Computed values

| Crystal | System | Method | Remark | Result |
|---|---|---|---|---|
| hydroxylated (1̄11) surface of monoclinic HfO₂ with 2.3 terminal OH/nm² and 2.3 bridging OH/nm² | band of the O-H stretch of hydrogen-bonded OH bonded to two Hf (2 modes per cell) at the reacting site before the step O-H* + MoF6 → O-MoF5* + HF, 1.3 nm² surface cell | r2SCAN+rVV10 | other bonds also changed, which the equation doesn't show | mean internuclear distance r of the bonds taking part in the stretch 0.997 Å; longitudinal interatomic force constant (Cartesian IFC) of the bond 34.0 eV/Å²; H-bond length d(H···O) 1.73 Å |
| Q³ α-cristobalite SiO₂(101) surface (4.9 SiOH nm⁻²) | band of the antisymmetric Al-O stretch of OH bonded to Al (mixed with the bend of OH bonded to Si; one mode per cell) at the reacting site before the step Al-O-H* + Hf(NMe2)4 → Al-O-Hf(NMe2)3* + HNMe2 (earlier: AlMe3 monomer binds at O-H and loses Me as CH4, then H2O replaces the grafted group's Me with OH, releasing CH4 (twice)), 1.6 nm² surface cell | rev-vdW-DF2 | - | mean internuclear distance r of the bonds taking part in the stretch 1.735 Å |